Calculated properties

pyrochlore lutetium pyrogermanate was studied in r2SCAN, of the electrons alone, at long wavelengths, where its birefringence Δn equals 0.000 and its n equals 2.027.
Within r2SCAN, of the electrons alone, at long wavelengths, yttrium orthoaluminate (YAlO$_{3}$) in R$\bar{3}$c, rhombohedral is found to have a birefringence Δn of 0.047 and a n of 1.986. In the lab, YAlO3 (Pnma) shows a size of the birefringence of 0.017 (single crystal, at 589 nm) and a refractive index of 1.938 (at 589 nm).
NdTbGaAlO$_{6}$ in P2$_{1}$, monoclinic was studied in HSE06, of the electrons alone, at long wavelengths, where its birefringence Δn equals 0.030 and its n equals 1.997.
Sr5LaAlHf3Ge2O18 in P3 was studied in r2SCAN, of the electrons alone, at long wavelengths, where its birefringence Δn equals 0.009 and its n equals 2.019.
Ba3(AsO4)2 in R-3m was studied in r2SCAN, of the electrons alone, at long wavelengths, where its birefringence Δn equals 0.018 and its n equals 1.813.
Within r2SCAN, of the electrons alone, at long wavelengths, Zr(TeO$_{3}$)$_{2}$ in P2$_{1}$/c, monoclinic is found to have a birefringence Δn of 0.106 and a n of 1.927.
Within r2SCAN, of the electrons alone, at long wavelengths, ZnSc$_{3}$InGa$_{4}$TiO$_{15}$ in C2/m, monoclinic is found to have a birefringence Δn of 0.115 and a n of 2.007.
Within r2SCAN, of the electrons alone, at long wavelengths, Mg$_{2}$Hf$_{3}$Zr$_{2}$O$_{12}$ in P$\bar{1}$, triclinic is found to have a birefringence Δn of 0.072 and a n of 2.054.
CaGaTaO5 in C2/c was studied in HSE06, of the electrons alone, at long wavelengths, where its birefringence Δn equals 0.038 and its n equals 1.907.
Ca2HfGeO6 in P21/c was studied in HSE06, of the electrons alone, at long wavelengths, where its birefringence Δn equals 0.008 and its n equals 1.951.
Pb4ZnBeSi4O14 in P-4 was studied in r2SCAN, of the electrons alone, at long wavelengths, where its birefringence Δn equals 0.053 and its n equals 1.951.
Within HSE06, of the electrons alone, at long wavelengths, Lu$_{2}$MgAl$_{4}$HfO$_{12}$ in Pm, monoclinic is found to have a birefringence Δn of 0.025 and a n of 1.906.
Zr$_{3}$GeO$_{8}$ in P$\bar{4}$3m, cubic was studied in r2SCAN, of the electrons alone, at long wavelengths, where its birefringence Δn equals 0.000 and its n equals 2.202.
Within r2SCAN, of the electrons alone, at long wavelengths, BaPa$_{2}$O$_{6}$ in C2/m, monoclinic is found to have a birefringence Δn of 0.069 and a n of 2.269.
Within HSE06, of the electrons alone, at long wavelengths, Lu2Sc2GaAl3O12 in P-1 is found to have a birefringence Δn of 0.039 and a n of 1.964.
Ra$_{3}$(AsO$_{4}$)$_{2}$ in P$\bar{3}$m1, trigonal was studied in r2SCAN, of the electrons alone, at long wavelengths, where its birefringence Δn equals 0.052 and its n equals 1.755.
Within r2SCAN, of the electrons alone, at long wavelengths, BaVO2(AsO4) in P21/c is found to have a birefringence Δn of 0.142 and a n of 1.889.
SrTi2O5 in Cmcm was studied in r2SCAN, of the electrons alone, at long wavelengths, where its birefringence Δn equals 0.174 and its n equals 2.054.